Simulation summary

Formula	Space group	Case	Method	Remark	Result
(112̄0)-oriented Gd₂CCl surface	R3̄m	7.3 Å thick film	PBEsol	-	D(E) averaged from about 0.2 eV below to about 0.2 eV above EF 0.716 states/eV per atom; spin polarisation in the vicinity of the Fermi level -37.21 %; largest atomic spin magnetic moment 6.951 μ_B
MgFe₄Rh₅	P4/mmm	-	PBEsol	-	magnetization M 1.7 μB/atom
(110)-oriented BaAg₂Sb₂ surface	P4/nmm	7.2 Å thick film	optB88-vdW	-	work function 4.1 eV
Sc₂MnS₄	C2/m	As at the S position (As_S) (4-fold site), 1 of 16 replaced	HSE06	-	calculated largest gap near EF 0.568 eV; calculated HOMO-LUMO energy gap ΔEHL 0.241 eV; total magnetization of the cell 1 μ_B; largest atomic spin magnetic moment 4.505 μ_B
Mg2HgZn2Se5	Cm	neutral Se vacancy (next to 3 Hg and 1 Mg), 30-atom cell, from the pure elements	r2SCAN+D4	-	E_form 1.8 eV
KCuH2	I-42d	neutral Cu vacancy, 32-atom cell, from the pure elements	SevenNet-l3i5 (machine-learned potential)	-	E_form -0.3 eV
(010)-oriented ordered Cd₀.₆Zn₀.₄S₀.₆Te₀.₄ surface	Cm	6.3 Å thick film	PBEsol	-	EA 3.8 eV
Rh₂PtNiAl₄	R3̄m	neutral Rh vacancy (V_Rh), 32-atom cell, μi = μi(pure element)	SevenNet-0 (machine-learned potential)	-	E_form 1.6 eV
ScPdAuAg	I4̄m2	neutral antisite Ag on the Sc sublattice (Ag_Sc), 32-site supercell	GAM	-	D(E) averaged from about 0.4 eV below to about 0.4 eV above EF 0.453 states/eV per atom
(101)-oriented IrRh₂Al₃ surface	P4/mmm	11.3 Å thick film	PBEsol	-	surface energy γ 2.7 J/m2
AuAs₂F₁₂	P1̄	O at the F position (O_F) (site 5 of 6), 1 of 24 replaced	HSE06+D3(BJ)	-	D(E) averaged from about 0.4 eV below to about 0.4 eV above EF 0.093 states/eV per atom
Mn4FeNi15	P4/mmm	Co substituting for Ni (site 4 of 6), 3.33% Co	BEEF-vdW	doubtful: differences from other cells or methods may come from unequal k-meshes, smearings or other settings	total magnetization of the cell 48.07 μ_B
Zn₂ZrSn₃O₁₀	Cm	-	HSE06	doubtful	mh* (harmonic average over directions) 1.490 m_e
Sr₂Zn₂As₃	C2/m	Ag at the Zn position (Ag_Zn) (site 1 of 2), 1 of 12 replaced	r2SCAN+D3(BJ)	-	energy of substitution 0.8 eV
ordered Ta₀.₅Nb₀.₅Ge₂	C2/m	-	r2SCAN+SOC	-	D(E) averaged from about 0.2 eV below to about 0.2 eV above EF 0.269 states/eV per atom
CsIrS2	P63/mmc	(11-20) surface, 9.4 Å film	r2SCAN+D3(BJ)	-	calculated minimum direct band gap 0.698 eV
Mn₂GeBr₆	C2/m	-	LDA+U	-	largest atomic spin magnetic moment 4.593 μ_B
Zn₃STe₂	P6₃mc	neutral antisite S on the Te sublattice (S_Te) (site 1 of 2), 36-atom cell, μi = μi(pure element)	HSE06	-	E_form -0.7 eV
Mn₂Fe₂Co₃	I4/mmm	-	PET-OMat-S (machine-learned potential)	-	average volume per atom 11 A^3/atom
Sr2Pd3AuGa4	P-4m2	-	r2SCAN+rVV10	-	D(E) averaged from about 0.4 eV below to about 0.4 eV above EF 0.473 states/eV per atom
Rh₅In₆	Immm	-	PBEsol	-	D(E) averaged from about 0.4 eV below to about 0.4 eV above EF 0.422 states/eV per atom; Hill-averaged shear modulus GH 59.07 GPa; E_VRH 156.7 GPa; VRH Poisson's ratio 0.326
Pt28BiSi41	P-6	-	PBEsol	-	D(E) averaged from about 0.4 eV below to about 0.4 eV above EF 0.302 states/eV per atom
Ti₂Ru₃Ir₃Al₄	Imm2	neutral antisite Al on the Ru sublattice (Al_Ru) (site 2 of 3), 24-site supercell	HSE06	-	D(E) averaged from about 0.4 eV below to about 0.4 eV above EF 0.150 states/eV per atom
PdNb₂S₆	C2/m	-	PBEsol+DMFT	-	largest lasting magnetic moment of any d shell in the paramagnetic regime 0.000 μ_B; largest instantaneous d-shell magnetic moment 1.645 μ_B
ordered K₀.₅Na₀.₅SnCl₃	R3	neutral antisite Na on the Sn sublattice (Na_Sn) (3-fold site), 30-atom cell, μi = μi(pure element)	LDA	doubtful: it includes the strain energy of another functional's geometry	E_form -1.1 eV
(110)-oriented HfRu₂Ge surface	Fm3̄m	4.4 Å thick film	BLYP	-	work function 3.6 eV
NbRhNi4	F-43m	-	PBEsol	-	D(E) averaged from about 0.4 eV below to about 0.4 eV above EF 1.183 states/eV per atom
(112̄0)-oriented Sc₂SnN surface	R3̄m	6.5 Å thick film	r2SCAN	-	D(E) averaged from about 0.2 eV below to about 0.2 eV above EF 0.596 states/eV per atom
Y₂InP	R3̄m	-	r2SCAN	-	average volume per atom 26 A^3/atom
(010)-oriented Ru₂Co₂NiAl₅ surface	Amm2	6.1 Å thick film	PBEsol	-	surface energy γ 2.4 J/m2
ZrMo₃S₇Cl	P1	intermediate pair configuration	HSE06+D3(BJ)	doubtful: it includes the strain energy of another functional's geometry	pairwise interaction energy ΔE_int (positive = repulsive) 0.448 eV
ScVO₃	R3̄	-	LDA	-	D(E) averaged from about 0.2 eV below to about 0.2 eV above EF 0.612 states/eV per atom; spin polarisation in the vicinity of the Fermi level 99.25 %; largest atomic spin magnetic moment 1.733 μ_B